First-principles data

| Compound | Symmetry | System | Functional | Remark | Result |
|---|---|---|---|---|---|
| Zn$_{5}$Cd$_{3}$S$_{2}$Se$_{4}$Te$_{2}$ | Cm | - | Stillinger-Weber (force field) | - | bulk modulus B$_{0}$ 68 GPa |
| Mg$_{2}$LaAs$_{2}$ | P$\bar{3}$m1 | (11$\bar{2}$0) slab, slab thickness = 10.9 Å | DFT-LDA | - | work function 3.24 eV |
| RhAg$_{2}$F$_{8}$ | C2/m | - | HSE06 hybrid DFT | - | largest on-site spin moment 0.736 μB |
| KReBr$_{6}$ | R$\bar{3}$ | - | SCAN+rVV10 | - | average DOS within approximately ±0.4 eV of the Fermi level 0.396 states/eV per atom; spin polarization near the Fermi level 86.04 %; largest on-site spin moment 1.708 μB |
| LaPd$_{2}$Ga$_{2}$ | P4/nmm | (100) slab, slab thickness = 8.8 Å | r2SCAN meta-GGA | - | average DOS within approximately ±0.2 eV of the Fermi level 0.681 states/eV per atom |
| TaW$_{2}$MoSe$_{8}$ | P$\bar{6}$m2 | - | r2SCAN-L | - | average DOS within approximately ±0.4 eV of the Fermi level 0.216 states/eV per atom |
| MgIn2Po4 | I-42m | - | r2SCAN+D3(BJ)-ATM | - | m$_{h}$* (harmonic average over directions) 0.103 mₑ |
| VGaO3 | P63/mmc | (10-10) surface, 8.2 Å film | DFT (PBEsol) | - | calculated E$_{g}$ 0.00 eV |
| La$_{2}$Cr$_{2}$CSi$_{2}$ | I4/mmm | (100) slab, slab thickness = 9.9 Å | HSE06 hybrid DFT | - | work function 3.00 eV |
| Mg$_{3}$Sc$_{3}$Pd$_{2}$Au | - | thin film exposing the (10$\bar{1}$0) face, ~12 Å thick, indexed on the ordered crystal's axes, outermost Mg replaced by Ca | GAM | - | work function 3.12 eV |
| Tl$_{2}$SnF$_{2}$Br$_{2}$Cl$_{2}$ | C2/m | - | r2SCANh | doubtful: it includes the strain energy of another functional's geometry | energy relative to the composition-weighted average of Tl$_{2}$SnF$_{2}$Cl$_{4}$ and Tl$_{2}$SnF$_{2}$Br$_{4}$ in their C2/m forms -1.713 meV per atom |
| TaSe$_{4}$ | P4/mcc | (110) slab, slab thickness = 12.5 Å | DFT (PBEsol) | - | average DOS within approximately ±0.2 eV of the Fermi level 0.243 states/eV per atom |